We ran PBEsol on a sheet of PbSnNF (remark: doubtful) and found that its conduction band minimum below the vacuum level is 4.98 eV.
We ran SevenNet-l3i5 (machine-learned potential) on HfSi3C2Ge2 in Pm and found that its atomic volume is 16.4 Å^3/atom.